Simulation summary

r²SCAN+SOC + Boltzmann transport with a constant mean free path predicts that Hf3Cu4Si2 (P-62m) (r2SCAN structure) (remark: not checked against measurements) has a transverse ordinary magnetoresistance Δρ/ρ0 (three-axis mean, B × mean free path = 100 T·nm) of 2.1 %, a transverse ordinary magnetoresistance Δρ/ρ0 (three-axis mean, B × mean free path = 1000 T·nm) of 56 %, a longitudinal orbital MR (three-axis average, field × mean free path = 100 T nm) of 0.72 % and a longitudinal orbital MR (three-axis average, field × mean free path = 1000 T nm) of 13 %. HSE06 + Boltzmann transport with a constant mean free path predicts that La5RuPb3 (P63/mcm) (r2SCAN structure) (remark: not checked against measurements) has a transverse ordinary magnetoresistance Δρ/ρ0 (three-axis mean, B × mean free path = 100 T·nm) of 4.0 %, a transverse ordinary magnetoresistance Δρ/ρ0 (three-axis mean, B × mean free path = 1000 T·nm) of 110 %, a longitudinal orbital MR (three-axis average, field × mean free path = 100 T nm) of 2.3 % and a longitudinal orbital MR (three-axis average, field × mean free path = 1000 T nm) of 38 %. LAK + Boltzmann transport with a constant mean free path gives Zr5ZnSn3 (P6_3/mcm, hexagonal) (r2SCAN-optimized geometry) (remark: not checked against measurements) a transverse ordinary magnetoresistance Δρ/ρ0 (three-axis mean, B × mean free path = 100 T·nm) of 3.2 %, a transverse ordinary magnetoresistance Δρ/ρ0 (three-axis mean, B × mean free path = 1000 T·nm) of 73 %, a longitudinal orbital MR (three-axis average, field × mean free path = 100 T nm) of 1.8 % and a longitudinal orbital MR (three-axis average, field × mean free path = 1000 T nm) of 31 %. r²SCAN+SOC + Boltzmann transport with a constant mean free path gives Sr3Al2Ge2 (Immm, orthorhombic) (structure optimized with r2SCAN, axes chosen so that c > b > a) (remark: not checked against measurements) a transverse ordinary magnetoresistance Δρ/ρ0 (three-axis mean, B × mean free path = 100 T·nm) of 0.51 %, a transverse ordinary magnetoresistance Δρ/ρ0 (three-axis mean, B × mean free path = 1000 T·nm) of 29 %, a longitudinal orbital MR (three-axis average, field × mean free path = 100 T nm) of 0.19 % and a longitudinal orbital MR (three-axis average, field × mean free path = 1000 T nm) of 8.4 %.